Crystal & Case & Theory & Remark & Core-level Ir 4f7/2 binding energy (from the Fermi level, calibrated to one measured line) [eV] & Core-level Ir 4f7/2 binding-energy shift (relative to the substrate's own line) [eV] \\
\hline
pristine iridium (111) substrate & surface Ir atom (bonded to 9 Ir, and to Br of the adsorbate; level with the adsorbate-free surface's top heavy atom; one of 6 alike) beside reacted Br2 (split into 2 × Br (on Ir)), coverage 0.98 × 10¹⁴ cm⁻² & RPBE ΔSCF on r2SCAN+rVV10 geometries & other products may be lower & 60.46 & -0.35 \\